1. Fe4Pt4Ni [I4/mmm], (110) surface, 11.4 Å film: r2SCAN density of states within about 0.2 eV of the Fermi energy 0.742 states/eV per atom, spin polarization P close to the Fermi level -53.06 %, maximum site-projected spin moment 3.301 μ_B
2. cubic rubidium sodium nickel fluoride Rb2NaNiF6 [Fm-3m, No. 225], Pt-for-Ni substitution, 1/4 substitution: PBEsol+DMFT largest long-lived d-shell local moment in the paramagnetic state 2.860 μ_B, largest instantaneous d-electron local moment 2.882 μ_B
3. Ag3Cu [P4/nmm], (100) surface, 5.7 Å film: r2SCAN E_vac − EF 4.2 eV
4. tetragonal intermetallic SrHfPt(100) surface [P4/nmm, No. 129], 9.3 Å thick film: LDA density of states within about 0.2 eV of the Fermi energy 1.209 states/eV per atom
5. monoclinic Ag4Sb3AsSe4 [Pm, No. 6]: r2SCAN Sb–neighbour distance averaged over the 4 closest atoms 2.753 angstrom, As–neighbour distance averaged over the 4 closest atoms 2.627 angstrom
6. palladium telluride Pd8Te, film, in (110) orientation,, roughly 12 Å in thickness, outermost Pd sites occupied by Pt: r2SCAN E_vac − EF 5.6 eV
7. cubic intermetallic TiRuCoAl(110) surface [F-43m, No. 216], 4.2 Å thick film: r2SCAN average nearest-neighbor distance 2.398 angstrom, slab thickness between the outermost nuclei 2.181 angstrom, shortest interatomic distance 2.347 angstrom
8. orthorhombic intermetallic Fe5Co6Ga [Immm, No. 71]: PBEsol wavenumber of the lowest-lying optical phonon at the Brillouin zone centre (negative if imaginary) 115.7 cm-1
9. monoclinic calcium pyrovanadate [C2/m, No. 12]: r2SCAN+D3(BJ)-ATM V/N 15 A^3/atom
10. cubic iron nickel rhodium sulfide FeNiRh4S8 [F-43m, No. 216]: MS2 (remark: doubtful: it includes the strain energy of another functional's geometry) mixing enthalpy with respect to Fd-3m FeRh2S4 and Fd-3m NiRh2S4 -17.36 meV per atom
11. orthorhombic tantalum molybdenum nitride Ta2MoN3 [Pmc2_1, No. 26]: PBEsol+DMFT calculated Eg 0.0 eV
12. orthorhombic La2Zn6SiGe [Amm2, No. 38]: PBEsol+D3(BJ) calculated Eg 0.0 eV
13. monoclinic intermetallic Pt3AgAu [Cm, No. 8]: EAM (force field) aggregate shear-wave velocity VS 1.551 km/s, elastic Debye temperature θD 209.4 K
14. triclinic InAlPSb [P1, No. 1]: r2SCAN a 4.255 angstrom, unit cell dimension b 7.372 angstrom, c-axis lattice parameter 14.12 angstrom
15. rhombohedral intermetallic NiCu2Al(11-20) surface [R3m, No. 160], 5.2 Å thick film: LDA E_vac − EF 4.4 eV
16. Ba2Bi2O2Te3 [C2/m], neutral Te vacancy (6-fold site), 27-atom cell: HSE06 calculated largest energy gap near the Fermi level 1.154 eV, calculated gap between the highest occupied and lowest unoccupied levels 1.154 eV
17. tetragonal calcium titanium palladium antimonide Ca2TiPd3Sb4 [P-4m2, No. 115], neutral Ca on the Sb site (site 3 of 3), 30-atom host supercell: PBEsol density of states within about 0.4 eV of the Fermi energy 0.516 states/eV per atom, spin polarization P close to the Fermi level 21.39 %, net spin magnetization integrated over the cell 3.975 μ_B, maximum site-projected spin moment 1.136 μ_B
18. Ta3NbP4 [Cm]: mTASK density of states within about 0.4 eV of the Fermi energy 0.407 states/eV per atom
19. hexagonal intermetallic BaAg2(11-20) surface [P6/mmm, No. 191], 12.0 Å thick film: PBEsol calculated Eg 0.0 eV
20. Sc4Cu3AuGa4 [Pm]: PET-MAD-S 1.6 (machine-learned potential) ΔHf -0.6 eV atom⁻¹
21. trigonal Sn3Ge2S2Se8 [P-3m1, No. 164], Cl-for-S substitution, 1/6 substitution: optB86b-vdW density of states within about 0.4 eV of the Fermi energy 0.378 states/eV per atom
22. Sr2Pt3AuGa4 [C222], Al substituting for Ga (site 2 of 3), 1 in 12: PBEsol substitution energy -0.3 eV
23. orthorhombic In3AlAs3Sb [Pmm2, No. 25], neutral In-site vacancy (next to 3 As and 1 Sb), vs. pure elements, 32 atoms/cell: PBEsol defect formation enthalpy ΔHf 3.0 eV
24. rhombohedral calcium niobium oxide CaNbO3 [R3c, No. 161]: HISS calculated Eg 0.0 eV
25. hexagonal intermetallic Mo2Ir3Co3 [P-6m2, No. 187], Ru-for-Co substitution, 1/9 substitution: PBEsol density of states within about 0.4 eV of the Fermi energy 0.789 states/eV per atom, spin polarization P close to the Fermi level 2.55 %, net spin magnetization integrated over the cell 2.969 μ_B, maximum site-projected spin moment 0.586 μ_B
26. rubidium scandium sulfide RbScS2, film, in (11-20) orientation,, thickness t ≈ 10 Å: PBEsol VBM depth below vacuum 4.2 eV
27. tetragonal intermetallic MgMo4Ir5(101) surface [P4/mmm, No. 123], 11.0 Å thick film: HSE06 (remark: doubtful: it includes the strain energy of another functional's geometry) surface energy γ 3.1 J/m²
28. orthorhombic vanadium iron phosphide VFeP [Pnma, No. 62]: optB86b-vdW density of states within about 0.4 eV of the Fermi energy 0.788 states/eV per atom
29. hexagonal calcium platinum phosphide CaPtP(11-20) surface [P-6m2, No. 187], 4.0 Å thick film: HISS calculated Eg 0.0 eV
30. trigonal intermetallic CaZnIn [P31m, No. 157], Ag-for-Zn substitution, 1/9 substitution: HSE06 density of states within about 0.4 eV of the Fermi energy 0.486 states/eV per atom
31. trigonal intermetallic WMoCuAl9 [P312, No. 149], Ga-for-Al substitution (site 4 of 4), 1/27 substitution: optB88-vdW density of states within about 0.4 eV of the Fermi energy 0.471 states/eV per atom
32. hexagonal intermetallic SrNi2Mg3 [P6/mmm, No. 191]: PET-OMat-S (machine-learned potential) c44 36.43 GPa, ν (Hill average) 0.273, polycrystalline longitudinal elastic wave velocity vl 4.780 km/s, aggregate shear-wave velocity VS 2.673 km/s, elastic Debye temperature θD 322.4 K